When the (0001) surface of Co2Zn (P-3m1, no. 164) is calculated with r2SCAN+rVV10, the surface energy γ is 1.8 J/m^2.

We ran r2SCAN on Ca2RuIn (P4/mmm, no. 123) and found that its calculated bandgap is 0.0 eV.

When SrAg2SnO4 (C2/c, no. 15) is calculated with r2SCAN, the calculated minimum vertical gap between the valence and conduction bands is 1.50 eV.

We ran r2SCAN+rVV10 on TiRu2P3 (Pnma, no. 62) (NSP calculation) and found that its calculated density is 6.75 g/cm3, its cohesive energy per atom is 5.64 eV per atom and its total DOS at the Fermi energy is 0.29 per eV per atom.